* V_O near the interface of orthorhombic HfO2 with its (100) face on amorphous Al2O3, a-Al2O3 side, 1.9 Å from interface 2, site with 3 Al nearest neighbors: TASK (remark: one site in one model; not converged with the cell's size; a lower structure may be missing; the same calculation in HSE06 missed its lab check) (+2/0) charge transition level above the VBM of orthorhombic HfO2 3.24 eV